Calculations on an O atom (bonded to C and Si, and to Zr of the surface; accepting an H bond from O) of intact adsorbed SiMe3(OEt) on hydroxylated m-ZrO$_2$(-111) at a bridging OH coverage of 4.5 nm⁻² (coverage 0.75 per nm²) with HSE06 ΔSCF on r2SCAN+rVV10 geometries (remark: its lab check passed, but had no case like this; a bond of the surface opens) yield an O 1s binding energy (referenced to the vacuum level of the adsorbate-free surface, calibrated to one measured line) of 537.68 eV and an O 1s CLS relative to the substrate component of 3.05 eV. Calculations on Al on the Ta site at the (10-11) twin boundary in WC-type TaN (substituting on the most open Ta site, one solute atom per 0.90 nm²) with r²SCAN (remark: not checked against measurements) yield a solute binding energy relative to a substitutional site in bulk TaN, negative if bound of -1.04 eV. Calculations on an O atom (bonded to 1 In, 1 Ga and 2 Zn; 2.89 Å from the defect) at an O vacancy (charge +2; the missing O was bonded to 1 In, 2 Ga and 1 Zn; nearest metals Zn at 2.2 Å, Ga at 2.3 Å, Ga at 2.4 Å, In at 2.5 Å and Zn at 3.4 Å) in amorphous indium gallium zinc oxide with an atomic ratio of In:Ga:Zn = 3:1:2 with LAK on r2SCAN geometries (remark: such values missed their lab check; a learned potential made the glass) yield a ¹⁷O quadrupole coupling constant (C_Q) of -2.80 MHz. With r²SCAN, we obtain for a Zn atom (bonded to 3 O at 1.82 to 2.06 Å) in amorphous In-Ga-Zn oxide (In:Ga:Zn = 5:1:6) (defect-free, quenched sample 5) (remark: such values missed their lab check; a learned potential made the glass; the sign means little, as η is near 1) a ⁶⁷Zn quadrupole coupling constant (C_Q) of 51.5 MHz and an EFG asymmetry parameter η of 0.91. Calculations on substitutional Br replacing one Si atom at a depth of 0.3 Å beneath the Si-terminated C49-TiSi$_2$(021) surface (axes a < c < b, Br relaxes off the site) with rev-vdW-DF2 (remark: the real surface would probably be partly covered by its own adatoms) yield a h_Br above the clean-surface top atomic plane of 0.79 Å, an off-site relaxation distance of bromine of 1.69 Å, a d$_{min}$(Br–Si) of 2.49 Å, a d$_{min}$(Br–Ti) of 2.82 Å, an atoms-in-molecules (AIM) charge of bromine of -0.59 e and a maximum host-atom displacement of 0.23 Å. With r2SCAN+rVV10, we obtain for the etch step (*N)2(*NH)SiH + HF(g) + H2O(g) → (*N)2SiHF···*NH2 + H2O(g) (HF adding across the Si-N back bond (to *NH), with H2O as the proton's relay) on (0001) β-Si$_3$N$_4$ bearing 6.0 Si-H bonds and 6.0 NH groups per nm² (1.50 nm² cell) a vacuum-referenced energy of the slab's highest occupied state after reaction and desorption of any volatile product of -5.47 eV, an E$_{LUMO}$ − E$_{vac}$ of the slab (after the step, any gaseous product desorbed) of -0.91 eV and a change in supercell dipole along the outward surface normal, from the pre-reaction surface to the post-reaction surface free of gaseous products of -0.26 e Å. With optB88-vdW on rev-vdW-DF2 geometries, we obtain for an ordered monolayer of the phosphonic acid C12H27O3P (R-PO(OH)2 → RPO3H* + H*, R = dodecyl, H* on a surface anion) on bare GaN(10-10) (3.04 molecules per nm², 1 per cell) (remark: not checked against measurements; protons moved, so the layer isn't quite the equation's product) a per-molecule reaction energy ΔE$_r$ (from the uncoated surface and gaseous reactant, ΔE$_r$ < 0 favorable) of -6.56 eV. Calculations on an O atom (bonded to 1 In and 2 Ga; to 1 In and 3 Ga without the defect; 1.51 Å from the defect) at an O vacancy (charge +2; the missing O was bonded to 1 In and 2 Ga; nearest metals Ga at 1.8 Å, Ga at 2.3 Å, In at 2.5 Å, In at 3.1 Å and In at 3.4 Å) in amorphous In-Ga mixed oxide with a molar In-to-Ga ratio of 1:1 with r²SCAN (remark: not checked against measurements; a learned potential made the glass; without the cell's charged background, about 0.2 eV higher per unit of positive charge; with the core hole its sign may differ) yield an initial-state ΔBE(O 1s) vs. the O mean in the defect-free film of 0.14 eV and an initial-state oxygen 1s core-electron binding energy minus that of the same atom without the defect of -0.07 eV. With optB88-vdW//rev-vdW-DF2, we obtain for the reaction Si2H6* → 2 SiH3* on Si-terminated PtSi(011) (axes b < a < c) precovered with 17.7 Pt per nm² (1.58 nm² cell) (remark: the same calculation in rev-vdW-DF2 missed its lab check on clean surfaces' barriers; only an estimate, as no saddle converged; a reactant or product has no intact minimum) a transition-state energy relative to the gas-phase reactant of -0.26 eV. With RPBE on rescaled r2SCAN geometries, we obtain for an unsupported Ø 0.56 nm nanowire with [110] axial orientation, made of Al$_2$Pt (space group No. 225) (6 atoms per repeat, as Al4Pt2) (remark: this method missed its lab check on elements' work functions; partly reconstructed from the ideal cut) an electron work function of 4.13 eV. With ωB97M-V/SMD//B3LYP-D4, we obtain for the intermediate in the aqueous cleavage of the Si-N bond of SiCl(OH)2-NHSiH3 (a cluster model of nitride with leftover Cl) by HF with HCl (3 further explicit waters, etchant at 1 mol/L, its parts already together, associative path; at this point: adduct) a WBI of the Si–N bond to the leaving group of 0.47, an IAO partial charge of the central Si of 1.80 e, an IAO atomic charge on the departing N atom of -0.94 e and a Si-F Wiberg bond order (new bond) of 0.60. With r2SCAN ΔSCF on r2SCAN+rVV10 geometries, we obtain for a surface Hf atom (bonded to 4 F and O, and to N of the adsorbate; 0.1 Å above the adsorbate-free surface's top heavy atom) beside intact adsorbed Hf(NEtMe)4 on fluorinated monoclinic HfO$_2$(-111) surface (18.3 F/nm²) (coverage 0.76 per nm²) (remark: its lab check passed, but had no case like this; the surface is metastable, as it has a lower form; a bond of the surface opens; less sure, as electrons probably drifted into a level that the hole pulls down; less sure for a transition metal in a compound) a Hf 4f7/2 CLS relative to the substrate component of 0.35 eV and a relaxation contribution to the Hf 4f7/2 chemical shift with respect to the substrate peak of 0.31 eV. Calculations on atomic hydrogen (one atom) on freestanding 1L 1H-WS$_2$ with one vacancy in the top S sublayer with RPBE-D3(0) on r2SCAN+rVV10 geometries (remark: r2SCAN+rVV10 missed the one such barrier measured; partly strain, at r2SCAN+rVV10's lattice constant) yield a saddle-point energy for passage through the sheet, relative to the pristine-sheet adatom of 0.30 eV. With PBEsol on HSE06 geometries, we obtain for Ge replacing Al complexed with C replacing Al in α-Al$_2$O$_3$ (space group No. 167) (charge -1, spin 1/2, about C3 symmetry, nucleus: Al with 6 O at 1.89 to 1.94 Å, 2.95 Å from the atom with the most spin) (remark: this charge is never the stable one) a ²⁷Al quadrupolar coupling constant of 0.78 MHz and a net spin within the atom's Voronoi cell of 0.013 electrons. With harmonic transition-state theory on rev-vdW-DF2, we obtain for CHCHCH(a) → C$_2$H$_2$(a) + CH(a) on the iridium (100) surface (remark: this method missed its lab check on barriers) a log10 of the rate constant of the forward reaction in s⁻¹ at 200 °C of 3.3, a log10 of the rate constant of the forward reaction in s⁻¹ at 300 °C of 5.0, a log10 of the rate constant of the forward reaction in s⁻¹ at 400 °C of 6.2 and a log₁₀(k_−1/s⁻¹), reverse step, per site with θ = 1 for each reacting adsorbate, T = 300 °C of -1.4. With r2SCAN with a full core hole, we obtain for an O atom (neighbours Zn at 1.88 Å (which has 3 O), Zn at 1.93 Å (5 O), Zn at 1.94 Å (4 O); 3.32 Å from the defect) at an O vacancy (charge 0; the missing O was bonded to 2 In and 2 Zn; nearest metals Zn at 1.7 Å, In at 2.0 Å, In at 2.1 Å, Zn at 2.4 Å and In at 3.2 Å) in amorphous In-Ga-Zn oxide (In:Ga:Zn = 1:1:2) (1 eV broadening, energy scale calibrated to ZnO's measured peak) (remark: such values missed their lab check; a learned potential made the glass) an O K-edge absorption onset at a cross section of 0.25 Mb of 531.69 eV, a center of mass of the O K-edge XAS spectrum between 528 and 548 eV of 538.57 eV, an O K-edge XANES peak energy (peak 1 of 3) of 534.7 eV, a hν at the 2nd of 3 O K-edge absorption maxima of 537.6 eV and an O K-edge absorption peak energy (3rd of 3 peaks) of 542.8 eV.